Simulation summary

r2SCAN gives TiSiO4 (Cmmm) a mean high-frequency relative permittivity of 5.147 and a long-wavelength index of refraction (isotropic average) of 2.269.